bare Mo$_2$N(001) in its β phase, ordered monolayer of the carboxylic acid C13H26O2 (R-COOH → RCOO* + ½ H2, R = dodecyl), Γ = 3.69 molecules nm⁻², 2/cell by r2SCAN+rVV10 on rev-vdW-DF2 geometries (remark: not checked against measurements; r2SCAN+rVV10's magnetism here may be an artefact; the uncoated surface has a lower, rebuilt form) → reaction energy per molecule relative to the uncoated surface and gas-phase molecules (negative = favorable) -3.43 eV
clean Ag(111), ordered monolayer of the phosphonic acid C18H39O3P (R-PO(OH)2 → RPO3* + H2, R = octadecyl), Γ = 4.63 molecules nm⁻², 1/cell by r2SCAN+rVV10 on rev-vdW-DF2 geometries (remark: not checked against measurements) → reaction energy per molecule relative to the uncoated surface and gas-phase molecules (negative = favorable) -1.42 eV, work function Φ of the uncoated substrate 4.53 eV
clean Rh(111), ordered monolayer of C6H6O (R-OH → RO* + ½ H2, R = phenyl), Γ = 3.22 molecules nm⁻², 1/cell by BEEF-vdW on rev-vdW-DF2 geometries (remark: not checked against measurements) → reaction energy per molecule relative to the uncoated surface and gas-phase molecules (negative = favorable) -0.25 eV, work function Φ of the uncoated substrate 5.37 eV
clean Co(0001), ordered monolayer of the amine C10H6F17N (R-NH2 → RNH2*, R = 1H,1H,2H,2H-perfluorodecyl), Γ = 3.17 molecules nm⁻², 1/cell by rev-vdW-DF2 (remark: not checked against measurements) → reaction energy per molecule relative to the uncoated surface and gas-phase molecules (negative = favorable) -1.59 eV, grafting energy per unit area from the vapour onto the ungrafted surface (negative = favourable) -5.0 eV/nm², work function Φ of the uncoated substrate 5.23 eV
bare Ir(111), ordered monolayer of the carboxylic acid C13H23F3O2 (R-COOH → RCOO* + ½ H2, R = 12,12,12-trifluorododecyl), 4.49 molecules per nm², 2 per cell by r2SCAN+rVV10 on rev-vdW-DF2 geometries (remark: not checked against measurements; a thicker slab probably binds a little more strongly) → reaction energy per molecule relative to the uncoated surface and gas-phase molecules (negative = favorable) -1.99 eV
ZrO$_2$(001) (monoclinic, clean surface), ordered monolayer of the sulfonic acid C10H5F17O3S (R-SO3H → RSO3* + H*, R = 1H,1H,2H,2H-perfluorodecyl, H* on a surface anion), Γ = 1.86 molecules nm⁻², 1/cell by BEEF-vdW on rev-vdW-DF2 geometries (remark: not checked against measurements; the surface may rebuild to a lower form; includes a rearrangement of the surface) → reaction energy per molecule relative to the uncoated surface and gas-phase molecules (negative = favorable) -3.14 eV
4H-SiC (0001) bearing a single OH on each uppermost Si atom, ordered monolayer of the silanetriol C11H26O3Si (O-H* + R-Si(OH)3 → O-Si(OH)2R* + H2O, R = undecyl), Γ = 3.49 molecules nm⁻², 2/cell by BEEF-vdW on rev-vdW-DF2 geometries (remark: not checked against measurements; on the hexagonally stacked one of this polytype's two terraces; the silanes aren't cross-linked) → reaction energy per molecule relative to the uncoated surface and gas-phase molecules (negative = favorable) -0.75 eV
H-saturated diamond(111) with a single H bonded to each surface C atom, ordered monolayer of the alkene C6H12 (C-H* + R-CH=CH2 → C-CH2CH2R*, R = butyl), Γ = 5.21 molecules nm⁻², 2/cell by BEEF-vdW on rev-vdW-DF2 geometries (remark: not checked against measurements) → reaction energy per molecule relative to the uncoated surface and gas-phase molecules (negative = favorable) -0.18 eV
bare RuAl(110) surface, ordered monolayer of the alcohol C8H18O (R-OH → RO* + ½ H2, R = octyl), Γ = 3.19 molecules nm⁻², 2/cell by optB88-vdW on rev-vdW-DF2 geometries (remark: not checked against measurements; r2SCAN+rVV10's magnetism here may be an artefact) → reaction energy per molecule relative to the uncoated surface and gas-phase molecules (negative = favorable) -1.93 eV
uncovered (110) surface of TiO$_2$ with the rutile structure, ordered monolayer of the carboxylic acid C13H26O2 (R-COOH → RCOO* + H*, R = dodecyl, H* on a surface anion), Γ = 3.49 molecules nm⁻², 2/cell by r2SCAN+rVV10 on rev-vdW-DF2 geometries (remark: not checked against measurements; sensitive to the slab's thickness) → reaction energy per molecule relative to the uncoated surface and gas-phase molecules (negative = favorable) -2.69 eV
surface-hydroxylated alpha-Al$_2$O$_3$(0001) with bridged OH groups at an areal density of 15.3 nm⁻², ordered monolayer of the aminosilane C10H12F5NSi (O-H* + R-SiMe2(NMe2) → O-SiMe2R* + HNMe2, R = pentafluorophenyl), Γ = 2.56 molecules nm⁻², 2/cell by BEEF-vdW on rev-vdW-DF2 geometries (remark: not checked against measurements) → reaction energy per molecule relative to the uncoated surface and gas-phase molecules (negative = favorable) 0.13 eV
bare WC(0001), ending in W, ordered monolayer of the phosphonic acid C10H6F17O3P (R-PO(OH)2 → RPO3H* + ½ H2, R = 1H,1H,2H,2H-perfluorodecyl), Γ = 2.73 molecules nm⁻², 1/cell by r2SCAN+rVV10 on rev-vdW-DF2 geometries (remark: not checked against measurements) → reaction energy per molecule relative to the uncoated surface and gas-phase molecules (negative = favorable) -3.38 eV, work function Φ of the uncoated substrate 5.15 eV